Calculations on F on O's site next to F on O's site in θ-Al2O3 (C2/m) (charge -1, spin 1/2, on the O site with 3 Al at a mean 1.83 Å and the O site with 3 Al at a mean 1.79 Å, about C1 symmetry, nucleus: F with 2 Al at 1.81 to 1.82 Å, part of the defect, 3.0 Å from the atom with the most spin) with HSE (remark: in a test radical the isotropic part was over 25% off the all-electron value) yield a smallest-magnitude ¹⁹F HFC tensor principal component of 27.0 MHz, an intermediate-magnitude principal value of the ¹⁹F hyperfine tensor of 27.2 MHz, a principal value of A(¹⁹F) with the largest magnitude of 45.2 MHz and a core-polarization contribution to the isotropic ¹⁹F hyperfine constant of -2.28 MHz.

Calculations on F at the O position next to Y at the Hf position in hafnium zirconate (HfZrO4) (Pc) (polar orthorhombic phase, Hf and Zr in alternate (001) planes, charge -1, spin 1/2, on the O site with 1 Hf and 2 Zr at a mean 2.11 Å, about C1 symmetry, nucleus: F with 2 Zr at 2.18 to 2.23 Å and 1 Y at 2.32 Å, part of the defect, 2.18 Å from the atom with the most spin) with HSE (remark: this charge is never the stable one; in a test radical the isotropic part was over 25% off the all-electron value) yield a smallest-magnitude ¹⁹F HFC tensor principal component of -10.3 MHz, an intermediate-magnitude principal value of the ¹⁹F hyperfine tensor of -11.6 MHz, a principal value of A(¹⁹F) with the largest magnitude of 11.8 MHz and a core-polarization contribution to the isotropic ¹⁹F hyperfine constant of -1.82 MHz.